| crystal | symmetry | method | remark | enthalpy of mixing ΔH_mix from the I4/mmm end members Mg2La2Sb2O and Mg2La2Bi2O [meV/atom] |
|---|---|---|---|---|
| Mg4La4BiSb3O2 | Amm2 | LDA | doubtful: it includes the strain energy of another functional's geometry | 1.282 |
| Mg4La4Bi3SbO2 | Amm2 | LDA | doubtful: it includes the strain energy of another functional's geometry | 1.274 |